Calculated properties

r2SCAN run on Ta4W3 (Cm) finished: nearest-neighbour W–W distance = 2.74 Å, minimum Ta–W interatomic distance = 2.75 Å
r2SCAN+rVV10 run on Al₂CaBr₈ (No. 12) finished: minimum Al–Br interatomic distance = 2.26 Å, minimum Ca–Br interatomic distance = 2.90 Å
r2SCAN+rVV10 run on ThAu₂K₂Te₄ (No. 12) finished: minimum Au–Te interatomic distance = 2.71 Å, minimum Th–Te interatomic distance = 3.17 Å, minimum K–Te interatomic distance = 3.46 Å
r2SCAN run on NaInTaP₃O₁₂ (No. 161) finished: minimum P–O interatomic distance = 1.49 Å, minimum Ta–O interatomic distance = 1.97 Å, minimum In–O interatomic distance = 2.05 Å, minimum Na–O interatomic distance = 2.45 Å
r2SCAN+rVV10 run on Cs5NpO5 (C2/m) finished: minimum Np–O interatomic distance = 2.01 Å, minimum Cs–O interatomic distance = 2.93 Å
r2SCAN run on Al₄Pd₄Sr₃ (No. 71) finished: minimum Pd–Al interatomic distance = 2.64 Å, minimum Sr–Pd interatomic distance = 3.05 Å
r2SCAN run on SrNiPu2N4 (Cmcm) finished: minimum Ni–N interatomic distance = 1.91 Å, minimum Pu–N interatomic distance = 2.26 Å, minimum Sr–N interatomic distance = 2.68 Å
r2SCAN run on PrLa₄N₅ (No. 71) finished: minimum Pr–N interatomic distance = 2.63 Å, minimum La–N interatomic distance = 2.64 Å
r2SCAN run on Sn₂CuNiLa (No. 129) finished: minimum Ni–Sn interatomic distance = 2.55 Å, minimum Cu–Sn interatomic distance = 2.57 Å, minimum La–Ni interatomic distance = 3.31 Å
r2SCAN run on La3MgZn2 (P4/mmm) finished: minimum La–Zn interatomic distance = 3.20 Å, minimum La–Mg interatomic distance = 3.48 Å
r2SCAN run on HgRaF₅ (No. 71) finished: minimum Hg–F interatomic distance = 2.05 Å, minimum Ra–F interatomic distance = 2.63 Å
r2SCAN+rVV10 run on C₁₅H₁₁Cl₂NO₂ (No. 2) finished: minimum H–N interatomic distance = 1.02 Å, minimum C–H interatomic distance = 1.08 Å, minimum C–O interatomic distance = 1.23 Å, minimum C–N interatomic distance = 1.35 Å, nearest-neighbour C–C distance = 1.38 Å, minimum C–Cl interatomic distance = 1.74 Å
r2SCAN run on AlDy (No. 57) finished: nearest-neighbour Al–Al distance = 2.71 Å, minimum Dy–Al interatomic distance = 3.05 Å
r2SCAN+rVV10 run on Rb2Na2CdP2 (R-3m) finished: minimum Cd–P interatomic distance = 2.38 Å, minimum Na–P interatomic distance = 3.11 Å, minimum Rb–P interatomic distance = 3.32 Å
r2SCAN+rVV10 run on ZrIn₃Se₆ (No. 11) finished: minimum In–Se interatomic distance = 2.54 Å, minimum Zr–Se interatomic distance = 2.81 Å
r2SCAN+rVV10 run on OsNa₃Cl₈ (No. 21) finished: minimum Os–Cl interatomic distance = 2.31 Å, minimum Na–Cl interatomic distance = 2.59 Å